First-principles data

We ran r2SCAN+rVV10 + harmonic transition-state theory on rescaled r2SCAN geometries and vibrations on O migration by the interstitial mechanism in MoP (space group P-6m2) (in the fastest direction, nearly isotropic, under 1 bar each of H2O and H2, as if the solution stayed dilute and no compound formed) (remark: not checked against measurements) and found that its log₁₀[Φ/(atoms m⁻¹ s⁻¹)] at 100 °C is -44.5, its log₁₀[Φ/(atoms m⁻¹ s⁻¹)] at 400 °C is -15.3 and its log₁₀[Φ/(atoms m⁻¹ s⁻¹)] at 800 °C is -1.7. We ran PBE0-D3(BJ)//ωB97X-D3(BJ) (ωB97X-V for some structures) on the gas-phase oxidative addition Ru(cymene) + HBr → RuH(cymene)Br (cymene: p-cymene) (remark: the same calculation in ωB97M-V missed its lab check on transition metals' reaction enthalpies) and found that its enthalpy of reaction at 298 K is -263.6 kJ mol⁻¹. When Ir at the Zn position in zincite (ZnO) (most stable configuration of each charge state) is calculated with HSE06 hybrid DFT (remark: not checked against measurements), the minimum eigenvalue of the elastic dipole tensor P(q = +2), electron chemical potential at the VBM (positive for a defect that expands the host) is 6.6 eV, the P$_2$ (principal elastic dipole components ordered P$_1$ ≤ P$_2$ ≤ P$_3$, positive = expansive), q = +2, E$_F$ = E$_{VBM}$ is 9.6 eV and the maximum principal elastic dipole, charge +2, E$_F$ − E$_{VBM}$ = 0 (positive for expansion) is 15.3 eV. When a C atom (bonded to O and Mo, and to Pt of the surface; one of 3 alike) of intact adsorbed Mo(CO)6 on Pt(111) (clean surface) (at a coverage of 0.94/nm²) is calculated with RPBE ΔSCF on r2SCAN+rVV10 geometries (remark: not checked against measurements; at best metastable, as a reacted form is lower), the C 1s core-level shift (work function of the adsorbate-free surface added) with respect to C bound to O and Mo in gaseous molybdenum hexacarbonyl is -1.69 eV. When an H atom (neighbours Zn at 1.75 Å (which has 4 O), In at 2.02 Å (5 O), In at 2.11 Å (4 O); nearest O at 2.53 and 2.64 Å) at interstitial H (charge -1; as H on metal; nearest metals Zn at 1.8 Å, In at 2.0 Å, In at 2.1 Å, Zn at 2.9 Å and Zn at 2.9 Å) in non-crystalline In-Zn oxide of metal composition In:Zn = 1:2 is calculated with LAK on r2SCAN geometries (remark: such values missed their lab check, which had only other elements; a learned potential made the glass; usually not the lowest form at this charge; includes a lasting rearrangement of the glass), the ²H C_Q is -0.037 MHz and the quadrupole asymmetry parameter η is 0.36. We ran HSE06 hybrid DFT on Si at the Hf position next to W at the Hf position in monoclinic HfO$_2$ (space group P2$_1$/c) (charge 0, spin 1, about C1 symmetry, nucleus: O with 1 W at 2.03 Å and 2 Hf at 2.05 to 2.14 Å, 2.03 Å from the atom with the most spin) and found that its a$_{iso}$(¹⁷O) is -1.87 MHz, its ¹⁷O anisotropic HFCC A$_{aniso}$ (A∥ = A$_{iso}$ + 2A_aniso) is -2.56 MHz, its ¹⁷O quadrupolar coupling constant C$_Q$ is 2.23 MHz, its η is 0.66, its site spin magnetisation (Voronoi-cell integration) is 0.044 electrons and its net p-electron spin within the atom's projector augmented-wave sphere is 0.009 electrons. When Be on Ga's site next to Li on Ga's site in beta-Ga2O3 (space group C2/m) (charge 0, spin 1/2, on the Ga site with 4 O at a mean 1.84 Å and the Ga site with 4 O at a mean 1.84 Å, about C1 symmetry, nucleus: Ga with 6 O at 1.94 to 2.09 Å, 3.23 Å from the atom with the most spin) is calculated with PBEsol on HSE06 geometries, the ⁶⁹Ga nuclear quadrupole coupling eQV_zz/h is -19.2 MHz and the site spin magnetisation (Voronoi-cell integration) is -0.002 electrons. When Ag at the B position in BN (space group F$\bar{4}$3m) is calculated with r2SCAN meta-GGA (remark: this charge state isn't settled), the distance between Ag and its nearest neighbor N in the +2 charge state is 1.90 Å, the silver displacement from the lattice site in the +2 charge state is 0.00 Å, the distance between Ag and its nearest neighbor N in the 0 charge state is 1.91 Å and the silver displacement from the lattice site in the 0 charge state is 0.05 Å.